DFT results

At the r2SCAN+rVV10 level, orthorhombic ScNbO3 in #29 shows an energy of formation of -3.30 eV/atom.

According to r2SCAN+rVV10, BiRuO5 in P1 has an energy of formation of -0.91 eV/atom.

At the r2SCAN+rVV10 level, zincblende SnC shows an energy of formation of 0.71 eV/atom.

According to DFT-r2SCAN, rhombohedral ZrGe2N4 in #166 has an energy of formation of -0.60 eV/atom.

At the DFT-r2SCAN level, trigonal NaLiAlGe in #164 shows an energy of formation of -0.25 eV/atom.

At the DFT-r2SCAN level, orthorhombic Lu2FeRuC2 in #47 shows an energy of formation of -0.30 eV/atom.

At the DFT-r2SCAN level, trigonal Ni2Cu in #164 shows an energy of formation of 0.04 eV/atom.

At the DFT-r2SCAN level, LiHoCdP2 in Pnma shows an energy of formation of -0.94 eV/atom.

According to DFT-r2SCAN, monoclinic InMoO3 in #11 has an energy of formation of -1.81 eV/atom.

At the DFT-r2SCAN level, Sc3O5 in C2/c shows an energy of formation of -3.51 eV/atom.

According to r2SCAN+rVV10, monoclinic LiGaBr4 in #14 has an energy of formation of -1.22 eV/atom.

According to DFT-r2SCAN, HgTeO2F2 in Cmcm has an energy of formation of -1.40 eV/atom.

At the DFT-PBEsol level, tetragonal Ti2W8Fe5 in #136 shows an energy of formation of -0.06 eV/atom.

At the DFT-r2SCAN level, tetragonal La8CoFe3Ti4Si4N12 in #111 shows an energy of formation of -1.35 eV/atom.

According to r2SCAN+rVV10, triclinic ZnAl2SnO6 in #1 has an energy of formation of -2.56 eV/atom.

At the r2SCAN+rVV10 level, orthorhombic GeSi2Se6 in #64 shows an energy of formation of -0.43 eV/atom.